AlTi₃N₂ MAX phase | r²SCAN | lowest plasma frequency of any direction: 2.34 eV | highest plasma frequency of any direction: 2.85 eV | plasma frequency along a: 2.85 eV | plasma frequency along b: 2.85 eV | plasma frequency along c: 2.34 eV | root-mean-square Fermi velocity: 2.59 10⁵ m/s
LaRh₆Si₄ in P-6m2, hexagonal | r²SCAN | lowest plasma frequency of any direction: 3.25 eV | highest plasma frequency of any direction: 3.78 eV | root-mean-square Fermi velocity: 4.64 10⁵ m/s | resistivity times mean free path: 20.4 10⁻¹⁶ Ω m² | resistivity times mean free path, along the best axis: 17.6 10⁻¹⁶ Ω m² | resistivity times mean free path, along the worst axis: 22.2 10⁻¹⁶ Ω m²
Mn₃Ni₅ in Cmmm, orthorhombic | r²SCAN | lowest plasma frequency of any direction: 3.29 eV | highest plasma frequency of any direction: 3.79 eV | plasma frequency along a: 3.29 eV | plasma frequency along b: 3.74 eV | plasma frequency along c: 3.79 eV | root-mean-square Fermi velocity: 3.03 10⁵ m/s
Sr₂Zn₂Al in Immm, orthorhombic | r²SCAN | lowest plasma frequency of any direction: 2.69 eV | highest plasma frequency of any direction: 5.32 eV | plasma frequency along a: 5.32 eV | plasma frequency along b: 4.44 eV | plasma frequency along c: 2.69 eV | root-mean-square Fermi velocity: 5.74 10⁵ m/s
Rh₂SnSb in Pmc2₁, orthorhombic | r2SCAN+rVV10 | lowest plasma frequency of any direction: 2.66 eV | highest plasma frequency of any direction: 4.74 eV | plasma frequency along a: 4.74 eV | plasma frequency along b: 2.83 eV | plasma frequency along c: 2.66 eV | root-mean-square Fermi velocity: 7.30 10⁵ m/s